compound	symmetry	functional	result
La2Ag2Au3	#63	DFT (r2SCAN)	C_abs/V of a small sphere in water (400–700 nm) 26 μm²/μm³; C_abs/V of a small sphere in water (700–1350 nm) 5.4 μm²/μm³
Pt2RhGe	#123	DFT (r2SCAN)	Pt 5d PDOS per atom integrated over occupied states 8.9; mean energy of the filled platinum 5d states measured from the Fermi level -3.83 eV; Rh 4d PDOS per atom integrated over occupied states 8.3; mean energy of the filled rhodium 4d states measured from the Fermi level -2.64 eV; Ge 4s PDOS per atom integrated over occupied states 1.5; mean energy of the filled germanium 4s states measured from the Fermi level -9.05 eV
YMg2Au2Zn2	#166	DFT (r2SCAN)	N(EF) including spin-orbit coupling 0.43 per eV per atom
Y2AgAu3Zn4	#115	DFT (r2SCAN)	worst-axis ρ0λ 19.3 ×10⁻¹⁶ Ω m²
WNi9Sn2	#123	DFT (r2SCAN)	cell volume per atom 12 Å^3/atom
Li2Cr5(PO4)4	#2	r2SCAN+U	Li-site Vzz 0.27 ×10²¹ V/m²; EFG asymmetry parameter η at the Li site 0.28; absolute value of eQV_zz/h at the lithium nucleus 0.257 MHz; highest-frequency Li NQR line 0.130 MHz
GdOsB4	Pbam	DFT (r2SCAN)	largest local spin moment inside an integration sphere 6.93 μ_B; energy change from the most favourable altermagnetic order to the most favourable competing order -2.9 meV per magnetic atom
Y4SiSe2S	#10	DFT (r2SCAN)	mean ε2 over 800–2500 nm (interband only, no Drude term) 7.0